Simulation summary

the gas-phase reaction Y(OEt)3 + H2O → Y(OH)(OEt)2 + EtOH by PBE0-D3(BJ) (remark: not checked against measurements; the saddle lies below the separated products; the reactants first form a complex; the barrier from the reactants' complex may be much higher) -> enthalpy of activation at 298 K (one step, relative to separated reactants) -81.2 kJ/mol, entropy of activation at 298 K and 1 bar (elementary step, from separated reactants) -170 J/(mol K)
O vacancy near the interface of amorphous Al₂O₃ on bixbyite In₂O₃(001), 5.2 Å into the amorphous Al2O3 from interface 1, total charge +2, reaction: H in the O vacancy + H on a nearby anion → the vacancy + H2 by r²SCAN + harmonic transition-state theory (remark: one path at one site in one model; only H's modes are counted, with one too many at the saddle; no tunnelling; not checked against measurements) -> KIE (k_H/k_D) of the forward reaction at 125 °C 2.3, KIE (k_H/k_D) of the forward reaction at 400 °C 1.5, H/D KIE for the reverse step at 125 °C 1.8, H/D KIE for the reverse step at 400 °C 1.5
theta-Al2O3 in C2/m, vacancy of O, in its lowest form at each charge by hybrid DFT (HSE06) (remark: the supercell may bias an open shell's anisotropy; a charge isn't stable at this strain; not checked against measurements) -> change in defect formation energy at +2% biaxial strain in the (001) plane for charge state -1, with the Fermi level at the VBM 14 meV
reduced-density amorphous InGaZnO₄ (ρ = 4.75 g cm⁻³), O atom (of a hydroxyl; neighbours Zn at 2.00 Å (which has 3 O), Zn at 2.04 Å (5 O); H at 0.968 Å; 0.97 Å from the defect) at interstitial H (charge -1; as a hydroxyl; nearest metals Zn at 2.5 Å, Zn at 2.5 Å, Zn at 3.2 Å, Ga at 3.6 Å and In at 3.6 Å) by HSE06 on r²SCAN geometries (remark: such values missed their lab check; a learned potential made the glass; metals trap two of the electrons, and in HSE06 such forms are almost never as stable as charge +1) -> oxygen-17 quadrupolar coupling C_Q -6.97 MHz, asymmetry η_Q of the quadrupole coupling tensor 0.36
Si–N bond cleavage by HF together with H₃O⁺ in the silicon nitride cluster model Si(OH)₃-NH₂ in aqueous solution, associative mechanism, 3 additional explicit waters, preformed etchant complex at 1 mol/L by ωB97M-V/SMD//B3LYP-D4 (remark: this method missed its lab check; the change with temperature is unreliable; ωB97M-V's Si-N barriers are far below those from measured etch rates) -> ΔG‡(80 °C, largest rise from reactants or any earlier minimum) 23.5 kJ/mol, log10 of the reaction rate per bond in 1/s from the Eyring equation at 80 °C with the preassociated etchant complex at 1 M 9.4
Si(OSiH₃)₂(SiH₃)-SiH₃ + OH⁻ reaction in water (Si-Si cleavage, cluster model of Si under native SiO_x), extra explicit waters: 3, etchant: 1 M, mechanism: associative by ωB97M-V/SMD//B3LYP-D4 (remark: this method missed its lab check) -> electronic energy of the product complex relative to the isolated reactants -194.9 kJ/mol
Si(001)-(2×1) with all other surface sites capped by H, reaction SbCl3(g) → SbCl2* + Cl* (dissociative adsorption) at the two atoms of one dimer (bare Si and bare Si), periodic surface cell, 2.36 nm² by HSE06-D3(BJ)//r²SCAN+rVV10 (remark: not checked against measurements) -> pre-reaction adsorption energy, negative when bound -0.81 eV, reaction energy ΔE, separated reactants → product -3.20 eV
P42/nmc Hf₀.₅Zr₀.₅O₂ containing 3.12 cation% Mg, compensating O vacancies on 1.56% and further uncompensated O vacancies on 3.12% of the O sites, cell and ions relaxed to zero stress, single Zr₁₆Hf₁₅MgO₆₁ SQS cell by r²SCAN+rVV10 (remark: the tetragonal cell is distorted, and is tetragonal only on average) -> Q_Bader(Mg), mean 1.77 e, Q_Bader(Hf), mean 2.71 e, Q_Bader(Zr), mean 2.57 e, Q_Bader(O), mean -1.37 e
(101)-oriented α-cristobalite SiO₂ with 4.9 single surface silanol groups per square nanometer, etch step (*O)3TiF + HCl(g) → (*O)2TiClF···*OH (HCl adding across the Ti-O back bond; Ti in place of the reacting Si atom), supercell cross-section 1.63 nm² by transition-state theory on r²SCAN+rVV10 (remark: this method missed its lab check on barriers) -> log10 of the rate of passage through the TS in s⁻¹ per free site from the gas-phase reactant at 1 Torr and 25 °C 2.1, log10 of the rate of passage through the TS in s⁻¹ per free site from the gas-phase reactant at 1 Torr and 250 °C 2.3, log10 of the rate of passage through the TS in s⁻¹ per free site from the gas-phase reactant at 1 Torr and 600 °C 2.5, common logarithm of the rate coefficient in s⁻¹ for crossing the barrier from the adsorbed state at 25 °C 4.1, common logarithm of the rate coefficient in s⁻¹ for crossing the barrier from the adsorbed state at 250 °C 7.6, common logarithm of the rate coefficient in s⁻¹ for crossing the barrier from the adsorbed state at 600 °C 9.5
TS of the oxidative addition CuCl(g) + CH₃CH₂I(g) → Cu(C₂H₅)ClI(g), reaction path with spin multiplicity 3 by ωB97X-D3(BJ) -> d(C–I) of the breaking bond 2.29 Å, C-I Mayer bond order (breaking bond) 0.72, r(Cu–C) for the bond being formed 4.35 Å, Mayer bond order of the forming Cu-C bond 0.13, r(Cu–I) for the bond being formed 2.49 Å, Mayer bond order of the forming Cu-I bond 0.96
the gas-phase reaction Si2H6 → SiH2 + SiH4 by CCSD(T)//PBE0-D3(BJ) -> ΔH_298K for the reaction 221.7 kJ/mol
the gas-phase reaction VMe4 + NH3 → VMe3(NH2) + CH4 by transition-state theory on ωB97M(2)//PBE0-D3(BJ) (remark: not checked against measurements; the barrier from the reactants' complex may be much higher) -> log10 of the effective first-order rate constant in s⁻¹ for 100 Pa of coreactant at 200 °C -5.0, log10 of the effective first-order rate constant in s⁻¹ for 100 Pa of coreactant at 300 °C -3.7, log10 of the effective first-order rate constant in s⁻¹ for 100 Pa of coreactant at 400 °C -2.8
HCl + bare diamond(100)-(2×1) symmetric-dimer system, non-dissociative adsorption, θ = 0.99 nm⁻² by r²SCAN+rVV10 (remark: a lower magnetic state wasn't used; at best metastable, as a reacted form is lower in r2SCAN+rVV10) -> adsorption-induced deformation energy of the surface 0.01 eV, E(adsorbate in adsorbed geometry) − E(relaxed free adsorbate) 0.02 eV, interaction energy between the deformed adsorbate and the deformed surface -0.27 eV, E_c^nl contribution to E_ads -0.14 eV, zero-point vibrational energy difference upon adsorption 0.02 eV, highest harmonic wavenumber of the adsorbate 2432 1/cm
acid hydrolysis of the Ge–Cl bond in Ge(OH)₃-Cl by aqueous H₃O⁺, extra explicit waters: 3, etchant: 1 M, mechanism: associative by r²SCAN-D4/SMD//B3LYP-D4 (remark: this method missed its lab check; the change with temperature is unreliable; probably too high, as the hydronium must stay beside the bond) -> log10(k_Eyring/s⁻¹) per bond at 80 °C with 1 mol/L etchant 0.7, log10(k_Eyring/s⁻¹) per bond at 160 °C with 1 mol/L etchant 0.8
gas-phase dissociation GeMe3(CH2Ph)⁺ → GeMe2(CH2Ph)⁺ + CH3 by ωB97M-V//ωB97X-D3(BJ) (remark: not checked against measurements) -> energy of dissociation at 0 K 1.61 eV
H-occupied O vacancy in amorphous Ga-Zn oxide with Ga:Zn = 1:2, H attached to Zn (1.61 Å) and a second Zn (1.75 Å), 2.53 Å from the closest O, charge state q = 0 by DFT (r2SCAN) (remark: a learned potential made the glass) -> Bader atomic charge of H -0.41 e
Al-Li compound Al₃Li in Pm3̄m, chlorine on the aluminum site by PBEsol + defect scattering theory (remark: not checked against measurements) -> dilute-limit defect resistivity per at.% 11.8 μΩ cm per at.%
amorphous In-Ga-Zn oxide (In:Ga:Zn = 3:1:2), Zn atom (bonded to 5 O; 3.92 Å from the defect) at an O vacancy holding two H (charge 0; as two H on metals; the missing O was bonded to 2 In, 1 Ga and 1 Zn; nearest metals In at 2.1 Å, In at 2.1 Å, Ga at 2.3 Å, Zn at 2.8 Å and Ga at 3.3 Å) by LAK on r²SCAN geometries (remark: such values missed their lab check; a learned potential made the glass; includes a lasting rearrangement of the glass; the sign means little, as η is near 1) -> C_Q(⁶⁷Zn) 26.4 MHz
the aqueous cleavage of the Si-Si bond of SiH3-SiH3 (a cluster model of silicon) by water (helped by NH3), 3 further explicit waters, etchant at 1 mol/L, associative path by B3LYP-D4/C-PCM (remark: this method missed its lab check) -> Gibbs free energy increase at 25 °C between the two points that define the ωB97M-V barrier 99.1 kJ/mol
w-GaN with 18.8% Ge and 6.25% compensating vacancies on the cation sublattice, cell and ions relaxed to zero stress, single Ga₃₆Ge₉N₄₈ SQS cell by DFT (r2SCAN) (remark: the same calculation in r2SCAN+rVV10 missed its lab check) -> high-frequency relative permittivity ε_∞ perpendicular to c 5.35, electronic dielectric constant along [0001] 5.48
aqueous oxidation of the Si-Si bond of Si(GeH3)(SiH3)(OH)-SiH3 (a cluster model of SiGe) by HO2⁻, 3 more waters included explicitly, 1 mol dm⁻³ etchant, oxidation proceeds stepwise by ωB97M-V/SMD//B3LYP-D4 (remark: this method missed its lab check) -> ΔE‡_elec(gas) contribution to ΔG‡ (25 °C) 5.2 kJ/mol, continuum solvation correction ΔΔG_solv to the free-energy barrier at 25 °C 22.0 kJ/mol, zero-point component ΔE_ZPE of the Gibbs activation energy at 25 °C 0.8 kJ/mol, ΔH‡_thermal (25 °C, excl. ZPE) -3.3 kJ/mol, entropic contribution (−TΔS‡) to the Gibbs free energy of activation at 25 °C 8.2 kJ/mol
NH₃* adlayer on β-Mo₂N(001) (Mo/N termination), cell cross-section 1.08 nm^2 by rev-vdW-DF2 -> work function at a coverage of 7.4 per nm² 2.50 eV, q_Bader per adsorbate (average, 7.4 nm⁻²) -0.11 e, work function at a coverage of 8.3 per nm² 2.46 eV, q_Bader per adsorbate (average, 8.3 nm⁻²) -0.12 e
the gas-phase oxidative addition Ru(CO)4 + H2 → RuH2(CO)4 by ωB97X-D3(BJ) -> hydrogen–hydrogen distance for the ruptured bond in the reaction product 2.15 Å, Mayer bond order of the broken H–H bond in the product 0.00, d(Ru–H) of the new bond in the product 1.63 Å, Mayer's bond order for the new ruthenium-hydrogen bond in the reaction product 0.81, Hirshfeld charge at the Ru center of the product 0.17 e
Si-terminated fluorite NiSi2(111) with one adsorbed F atom per cell, cut with its top layer 0.78 Å above the next (Ni) layer, 151 Å² surface cell by DFT (r2SCAN) -> d_Si-F (mean, added atom–substrate bonds) 1.60 Å